DFT results

Compound & Symmetry & Case & Theory & Remark & Result \\
\hline
AlH(N(CH3)2)2 adsorbed on Al-terminated θ-CuAl2(001) & - & - & detailed balance with unit sticking on rev-vdW-DF2 & this method missed its lab check on binding energies & log10(k_des/s⁻¹) at 200 °C -7.7; log10(k_des/s⁻¹) at 300 °C -2.9; log10(k_des/s⁻¹) at 400 °C 0.4 \\
the reaction Ta(C2H5)I4* + H* → TaI4* + C2H6* on Al-terminated Al3Ta(110) & - & - & harmonic transition-state theory on r²SCAN+rVV10//rev-vdW-DF2 & the same calculation in rev-vdW-DF2 missed its lab check on barriers & log10 k_fwd (s⁻¹ per site, unit coverages) at 200 °C 4.5; log10 k_fwd (s⁻¹ per site, unit coverages) at 300 °C 5.9; log10 k_fwd (s⁻¹ per site, unit coverages) at 400 °C 7.0; log10 of the reverse rate constant in s⁻¹ at 300 °C, per site at unit coverages -9.6 \\
2×1-reconstructed (100) face of silicon with each row consisting of identically oriented OH–Si–Si–H dimers & - & band of the bend of OH bonded to Si (one mode per cell) at the reacting site after the step O-H* + HfCl4 → O-HfCl3* + HCl, lateral cell size 1.2 nm² & r²SCAN+rVV10 & the product may have lower forms & wave number (harmonic) 855 1/cm; harmonic frequency ω of the deuterated analog (D for H) 624 1/cm \\
palladium silicide & P-62m & freestanding NW (wire axis ∥ [0001], D = 0.79 nm), 12-atom Pd8Si4 repeat unit, axial transport at 300 K & PBEsol + non-self-consistent spin-orbit coupling on rescaled r²SCAN geometries & not checked against measurements; very sensitive to the Fermi level & ballistic conductance at E − EF = -0.2 eV 1.79 G₀; ballistic conductance at E − EF = -0.1 eV 3.19 G₀; ballistic conductance at E − EF = +0.1 eV 1.42 G₀; ballistic conductance at E − EF = +0.2 eV 1.01 G₀ \\
a free-standing (001) film of 6 cation layers cut from polar orthorhombic (Pca21) Hf0.5Zr0.5O2 & - & polar axis c, Hf and Zr in alternate planes, with 2 × (OH⁻ added on the positive face and H⁺ added on the negative face) per 26 Å² cell, faces named by its polarization as cut & PBEsol on r²SCAN+rVV10 geometries & not checked against measurements; the film left that phase as it relaxed, and what it became depends on the search; rough, as the bare film leaves this phase & reaction energy relative to the bare film per pair of charges added to the surfaces, with uptake of H2O (negative if favorable) -2.212 eV \\
lead selenide & Fm-3m & slip by 1/6[-1-12] on the (111) plane & r2SCAN meta-GGA & not checked against measurements; the crystal is soft or unstable, so it depends on the cell's height & γus (normal relaxation only) 295 mJ/m²; fractional slip displacement at the energy maximum, relaxed only along the plane normal 0.76; maximum restoring stress, relaxation along the plane normal only 2.66 GPa; generalized stacking fault energy (GSFE) at the end of the slip path, relaxed only normal to the fault plane 281 mJ/m² \\
V_O–N complex near the a-Al2O3/a-InGaZn4O7 interface & - & z = 1.0 Å into amorphous InGaZn4O7, with z = 0 at interface 1 & r2SCAN meta-GGA & one site in one model; a metastable level in HSE06; the glass itself may hold the carrier; includes a wider rearrangement of the stack; the same calculation in HSE06 missed its lab check & defect level (+2/+1) above EV of a-InGaZn4O7 0.72 eV; defect level (+1/0) above EV of a-InGaZn4O7 0.02 eV \\
CH3CH2C(O)CCHC* dissociation to CH3CHC(O)CCHC* + H* at the (110) surface of molybdenum & - & - & rev-vdW-DF2 & not checked against measurements & ΔrE for separately adsorbed species -0.20 eV \\
gas-phase dissociative ionization e⁻ + SnCl3(OEt) → SnCl2(OEt) + Cl⁺ + 2 e⁻ & - & - & PBE0-D3(BJ)//ωB97X-D3(BJ) & not checked against measurements & reaction threshold energy from thermochemistry at 0 K 16.48 eV \\
gas-phase dissociative electron attachment e⁻ + GeCl2(NEtMe) → GeCl(NEtMe) + Cl⁻ & - & - & PBE0-D3(BJ)//ωB97X-D3(BJ) & not checked against measurements & reaction threshold energy from thermochemistry at 0 K -1.41 eV \\
bare α-Al2O3(0001) & - & ordered monolayer of the phosphonic acid C11H25O4P (R-PO(OH)2 → RPO3H* + H*, R = 11-hydroxyundecyl, H* on a surface anion), 3.41 molecules per nm², 2 per cell & rev-vdW-DF2 & this kind of calculation missed its lab check; such tilts were far too large; protons moved, so the layer isn't quite the equation's product; includes a rearrangement of the surface & average chain tilt angle with respect to the surface normal 53.5 ° \\
hydrolysis of the Si–N bond in the silicon nitride cluster model Si(NH2)2F-NHSiH3 by water in aqueous solution & - & 1 further explicit water, in pure water, associative path & PBE0-D3(BJ)/SMD//B3LYP-D4 & this method missed its lab check; in ωB97M-V/SMD it lies below a neighboring minimum, so is no barrier from that side & relative free energy of the second transition structure (H transfer) at 25 °C, with the sum of the isolated reactants set to zero 32.6 kJ/mol; ΔG(separated reactants → H-transfer TS3) at 25 °C 34.8 kJ/mol \\
vacancy-compensated Cr-doped Hf0.5Zr0.5O2 (monoclinic, P21/c) with 18.8% Cr on cation sites and 4.69% vacancies on O sites & - & fully relaxed, single Hf13Zr13Cr6O61 SQS & r²SCAN+rVV10 & the atoms moved further after the cell was relaxed, which leaves some stress & β angle 98.7 °; cell volume per cation 33.82 Å^3; net cell spin moment with initial moments aligned parallel 18 μB \\
a-InGaZnO (In:Ga:Zn = 10:1:1) & - & In atom (bonded to 6 O at 2.09 to 2.27 Å), non-defective cell, melt-quench realization 3 & HSE06 on r²SCAN geometries & such values missed their lab check, which had only other elements; a learned potential made the glass & nuclear quadrupole interaction constant C_Q(¹¹⁵In) 242 MHz \\
low-density amorphous structure of InGaZnO4 at 5.24 grams per cubic centimetre & - & O atom (bonded to 2 Ga and 1 Zn at 1.83 to 2.03 Å), non-defective cell, melt-quench realization 4 & LAK on r²SCAN geometries & such values missed their lab check; a learned potential made the glass; the sign means little, as η is near 1 & ¹⁷O quadrupole coupling C_Q (eQV_zz/h) -3.72 MHz \\
W_Mo-V_S defect pair in a free-standing 2H-MoS2 monolayer & - & - & dielectric-dependent range-separated hybrid r²SCAN & a charge is only barely stable & most stable charge state for EF at midgap 0.00 e; highest stable charge state 1 e; stable charge state, min. -1 e \\